According to PBE+D3(BJ), SnSiS2Se2 (P2/m, No. 10) (at the lattice parameters of SnGeS2Se2) has a softest optical mode frequency at q = 0 (negative if unstable) of 91.56 1/cm. Experiment gives Al2O3 (R-3c) an electronic permittivity of 3.1 (single crystal, 300 K). At the PBEsol level, theta-Al2O3 (C2/m) shows a softest optical mode frequency at q = 0 (negative if unstable) of 185.7 1/cm and a one-third of the trace of the high-frequency dielectric tensor of 3.191. According to LDA, CdSiTe2 (P-6m2, No. 187) has a softest optical mode frequency at q = 0 (negative if unstable) of 27.26 1/cm. According to SevenNet-0 (machine-learned potential), Rb2AuCuO2 (C2/m, No. 12) has a softest optical mode frequency at q = 0 (negative if unstable) of 42.87 1/cm. At the PBE level, Ce3Sn (Pm-3m, No. 221) (at the lattice parameters of La3Sn) shows a softest optical mode frequency at q = 0 (negative if unstable) of 80.71 1/cm. According to EAM (force field), CuAl5 (P-3m1, No. 164) (under uniaxial strain of -3% in the [0001] direction) has a softest optical mode frequency at q = 0 (negative if unstable) of 26.81 1/cm. At the PET-OMAD-S+D3(BJ) (machine-learned potential) level, HfPtS4 (P2/m, No. 10) (under biaxial strain of +2% in the (100) plane, other dimensions fixed) shows a softest optical mode frequency at q = 0 (negative if unstable) of -70.80 1/cm. At the PBE+D3(BJ) level, BiYO2Te (I4mm, No. 107) (under uniaxial strain of +1.6% in the [100] direction) shows a softest optical mode frequency at q = 0 (negative if unstable) of 57.07 1/cm and a one-third of the trace of the high-frequency dielectric tensor of 11.41. At the PET-OMAD-S (machine-learned potential) level, GeSi6C7 (R3m, No. 160) shows a softest optical mode frequency at q = 0 (negative if unstable) of 102.2 1/cm. At the PET-OMAD-S (machine-learned potential) level, lithium tantalate (LiTaO3) (Cmcm, No. 63) (-2% equibiaxial strain in (100)) shows a softest optical mode frequency at q = 0 (negative if unstable) of 92.44 1/cm. According to SevenNet-l3i5+D3(BJ) (machine-learned potential), Sc2TiGeO7 (Cmc21, No. 36) has a softest optical mode frequency at q = 0 (negative if unstable) of 39.93 1/cm. According to SevenNet-0 (machine-learned potential), CaYSbS (P4/mmm, No. 123) has a softest optical mode frequency at q = 0 (negative if unstable) of -72.38 1/cm.